- monoclinic HfO2 (space group P21/c), Si on Hf's site next to interstitial O, in its lowest form at each charge: DD-r2SCAN (remark: not checked against measurements) lowest principal value of the elastic dipole (positive if it expands the crystal) (charge -2, Fermi level at the valence band top) -15.3 eV, middle principal value of the elastic dipole (positive if it expands the crystal) (charge -2, Fermi level at the valence band top) -3.1 eV, highest principal value of the elastic dipole (positive if it expands the crystal) (charge -2, Fermi level at the valence band top) 11.3 eV
- sapphire (Al2O3), P-for-Al substitution, most favourable atomic arrangement for each defect charge: DD-r2SCAN (remark: not checked against measurements) lowest principal value of the elastic dipole (positive if it expands the crystal) (charge +2, Fermi level at the valence band top) -10.2 eV, middle principal value of the elastic dipole (positive if it expands the crystal) (charge +2, Fermi level at the valence band top) -10.2 eV, highest principal value of the elastic dipole (positive if it expands the crystal) (charge +2, Fermi level at the valence band top) 7.7 eV
- Si, Rh interstitial, most favourable atomic arrangement for each defect charge: r2SCAN lowest principal value of the elastic dipole (positive if it expands the crystal) (charge -1, Fermi level at the valence band top) 1.3 eV, middle principal value of the elastic dipole (positive if it expands the crystal) (charge -1, Fermi level at the valence band top) 3.1 eV, highest principal value of the elastic dipole (positive if it expands the crystal) (charge -1, Fermi level at the valence band top) 3.1 eV
- GaN, N–N defect pair (N_i–N_i), most favourable atomic arrangement for each defect charge: HSE06 (remark: not checked against measurements) lowest principal value of the elastic dipole (positive if it expands the crystal) (charge +1, Fermi level at the valence band top) 9.1 eV, middle principal value of the elastic dipole (positive if it expands the crystal) (charge +1, Fermi level at the valence band top) 19.7 eV, highest principal value of the elastic dipole (positive if it expands the crystal) (charge +1, Fermi level at the valence band top) 44.3 eV
- β-Ga2O3, N–vacancy defect pair (N_O–V_O), most favourable atomic arrangement for each defect charge: HSE06 (remark: not checked against measurements) lowest principal value of the elastic dipole (positive if it expands the crystal) (charge +1, Fermi level at the valence band top) 6.4 eV, middle principal value of the elastic dipole (positive if it expands the crystal) (charge +1, Fermi level at the valence band top) 6.9 eV, highest principal value of the elastic dipole (positive if it expands the crystal) (charge +1, Fermi level at the valence band top) 12.6 eV
- 4H-SiC, P–O defect pair (P_Si–O_i), most favourable atomic arrangement for each defect charge: HSE06 (remark: not checked against measurements) lowest principal value of the elastic dipole (positive if it expands the crystal) (charge +1, Fermi level at the valence band top) 0.7 eV, middle principal value of the elastic dipole (positive if it expands the crystal) (charge +1, Fermi level at the valence band top) 5.8 eV, highest principal value of the elastic dipole (positive if it expands the crystal) (charge +1, Fermi level at the valence band top) 24.2 eV
- alpha-Co, substitutional Be: RPBE (remark: this method missed its lab check) lowest principal value of the elastic dipole (positive if it expands the crystal) -3.9 eV, middle principal value of the elastic dipole (positive if it expands the crystal) -3.9 eV, highest principal value of the elastic dipole (positive if it expands the crystal) -3.3 eV
- alpha-quartz SiO2, C–F defect pair (C_Si–F_O), most favourable atomic arrangement for each defect charge: DD-r2SCAN (remark: the supercell may bias an open shell's anisotropy; not checked against measurements) lowest principal value of the elastic dipole (positive if it expands the crystal) (charge 0) -5.3 eV, middle principal value of the elastic dipole (positive if it expands the crystal) (charge 0) -4.2 eV, highest principal value of the elastic dipole (positive if it expands the crystal) (charge 0) 7.1 eV
- ZnGaInO4 (space group #10), Pt-for-Ga substitution, cation-ordered structure, lowest-energy configuration for each charge state: r2SCAN (remark: not checked against measurements) lowest principal value of the elastic dipole (positive if it expands the crystal) (charge -1, Fermi level at the valence band top) 2.4 eV, middle principal value of the elastic dipole (positive if it expands the crystal) (charge -1, Fermi level at the valence band top) 7.4 eV, highest principal value of the elastic dipole (positive if it expands the crystal) (charge -1, Fermi level at the valence band top) 17.2 eV
- AlN, Mg–H defect pair (Mg_Al–H_i), most favourable atomic arrangement for each defect charge: HSEsol (remark: not checked against measurements) lowest principal value of the elastic dipole (positive if it expands the crystal) (charge 0) 6.7 eV, middle principal value of the elastic dipole (positive if it expands the crystal) (charge 0) 9.2 eV, highest principal value of the elastic dipole (positive if it expands the crystal) (charge 0) 10.7 eV
- β-Si3N4 (space group P63/m), interstitial O, in its lowest form at each charge: DD-r2SCAN (remark: not checked against measurements) lowest principal value of the elastic dipole (positive if it expands the crystal) (charge 0) -1.6 eV, middle principal value of the elastic dipole (positive if it expands the crystal) (charge 0) 5.9 eV, highest principal value of the elastic dipole (positive if it expands the crystal) (charge 0) 8.2 eV
- A-La2O3, N–H defect pair (N_O–H_i), most favourable atomic arrangement for each defect charge: DD-r2SCAN (remark: not checked against measurements) lowest principal value of the elastic dipole (positive if it expands the crystal) (charge 0) 3.8 eV, middle principal value of the elastic dipole (positive if it expands the crystal) (charge 0) 5.5 eV, highest principal value of the elastic dipole (positive if it expands the crystal) (charge 0) 5.5 eV